First-principles data

Mg2CoH5 (dimagnesium cobalt pentahydride) (I4mm, no. 107) (start: HSE06) was studied in derived from G0W0@HSE06, where its G0W0 band-gap narrowing relative to HSE06 equals -0.46 eV. Within r²SCAN, Sc2CrWO6 (R32) is found to have a largest atomic magnetic moment of 2.56 μB, a volume magnetization μ_0M of 0.00 T and an energy of the lowest non-ferromagnetic order relative to the ferromagnetic state of -31 meV per magnetic atom. LaSiP3 (P21/c, no. 14) was studied in r²SCAN, where its formation energy from the elements equals -0.87 eV/atom. GaAuGd (Imm2, no. 44) was studied in r²SCAN, where its net magnetic moment μ equals 0.02 μ_B/atom. Re2VLu2Si4 (P21/c, no. 14) was studied in PBE, where its formation energy from the elements equals -0.62 eV/atom. K3NiOTe (P21/m) was studied in r²SCAN, where its largest atomic magnetic moment equals 0.66 μB, its volume magnetization μ_0M equals 0.00 T and its energy of the lowest non-ferromagnetic order relative to the ferromagnetic state equals -6 meV per magnetic atom. Within PBE, CaBaTe4 (P4/nbm, no. 125) is found to have a formation energy from the elements of -1.12 eV/atom. AgBa2InO4 (P4/mmm) was studied in r²SCAN, where its atomic volume equals 18.6 Å³/atom. TlCuTe2 (I-42d) was studied in r²SCAN+rVV10, where its modulus of rigidity equals 18 GPa and its elastic modulus (E) equals 49 GPa. Within r²SCAN, Pt4SbSe3 (P-42m, no. 111) is found to have a crystal density of 10.39 g/cm^3, a cohesive energy E_c of 4.32 eV/atom and a total DOS at the Fermi energy of 0.743 per eV per atom. Fe2ScSi2 (Pbcm, no. 57) (no spin) was studied in r²SCAN, where its crystal density equals 5.55 g/cm^3, its cohesive energy E_c equals 4.97 eV/atom and its total DOS at the Fermi energy equals 1.229 per eV per atom. Within HSE06, Mn3Pr4GeO12 (P-1, no. 2) (remark: 4f moments left out) is found to have a largest atomic magnetic moment of 4.12 μB, a volume magnetization μ_0M of 0.62 T and an energy of the lowest non-ferromagnetic order relative to the ferromagnetic state of 4 meV per magnetic atom. Sr4N2IBr (R-3m) was studied in r²SCAN+rVV10, where its theoretical band gap E_g equals 2.20 eV. TiCrS2 (P21/m, no. 11) was studied in r²SCAN, where its largest atomic magnetic moment equals 3.35 μB, its volume magnetization μ_0M equals 0.00 T and its absolute spin polarisation at the Fermi level equals 0.0 %. Within r²SCAN+U, MoInF6 (R-3, no. 148) is found to have a crystal density of 4.68 g/cm^3 and an energy above the lowest-energy combination of other phases of 2 meV atom⁻¹. Within r²SCAN linear response, Monte Carlo, rock-salt CoO (Fm-3m) is found to have a Néel point calculated by the linear-response method of 420 K. In experiments on it, the Néel temperature is 293 K (rocksalt, bulk). PtNi4Th (Cmmm, no. 65) was studied in r²SCAN, where its largest atomic magnetic moment equals 0.48 μB, its volume magnetization μ_0M equals 0.18 T, its absolute spin polarisation at the Fermi level equals 49 % and its energy of the lowest non-ferromagnetic order relative to the ferromagnetic state equals 16 meV per magnetic atom. Lu2RbF7 (Cmmm, no. 65) was studied in r²SCAN, where its crystal density equals 5.77 g/cm^3, its energy above the lowest-energy combination of other phases equals 5 meV atom⁻¹ and its cohesive energy E_c equals 5.69 eV/atom. Within r²SCAN+rVV10, Mn2Li4N2S (I4/mmm, no. 139) is found to have a largest atomic magnetic moment of 3.50 μB, a volume magnetization μ_0M of 0.00 T and an energy of the lowest non-ferromagnetic order relative to the ferromagnetic state of -984 meV per magnetic atom. Sr3P2S8 (R-3m, no. 166) was studied in r²SCAN+rVV10, where its theoretical E_g^dir equals 1.77 eV. AcCl2F (P63/mmc) was studied in r²SCAN+rVV10, where its formation energy from the elements equals -3.48 eV/atom. Within r²SCAN+U, Fe2Rb3F7 (I4/mmm, no. 139) is found to have a largest atomic magnetic moment of 3.43 μB, a volume magnetization μ_0M of 0.00 T and an energy of the lowest non-ferromagnetic order relative to the ferromagnetic state of -30.8 meV per magnetic atom. Ta2SrCs2O7 (I4/mmm, no. 139) was studied in r²SCAN+rVV10, where its formation energy from the elements equals -3.02 eV/atom. LiBi2O6I (R3, no. 146) was studied in r²SCAN+rVV10, where its formation energy from the elements equals -1.08 eV/atom. Rh4Ti3Zr (Cmmm, no. 65) was studied in r²SCAN, where its atomic volume equals 15.4 Å³/atom. LaCu3Cr4O12 (Im-3) was studied in r²SCAN, where its crystal density equals 6.23 g/cm^3, its energy above the lowest-energy combination of other phases equals -5 meV atom⁻¹ and its cohesive energy E_c equals 5.21 eV/atom. CuRhMnSb (F-43m, no. 216) was studied in r²SCAN, where its net magnetic moment μ equals 1.05 μ_B/atom. BaAs3 (C2/m, no. 12) was studied in r²SCAN, where its net magnetic moment μ equals 0.00 μ_B/atom. Within r²SCAN+U, Fe3LiO6 (R3, no. 146) is found to have a largest atomic magnetic moment of 3.84 μB, a volume magnetization μ_0M of 0.36 T and an energy of the lowest non-ferromagnetic order relative to the ferromagnetic state of -84 meV per magnetic atom. Within r²SCAN, Co2Np (R3m, no. 160) is found to have a net magnetic moment μ of 0.00 μ_B/atom. TbAlS3 (R3m) was studied in r²SCAN+rVV10, where its crystal density equals 4.03 g/cm^3 and its energy above the lowest-energy combination of other phases equals 126 meV atom⁻¹. LiCoCrO3(PO4) (P1) was studied in r²SCAN+U, where its net magnetic moment μ equals 0.00 μ_B/atom.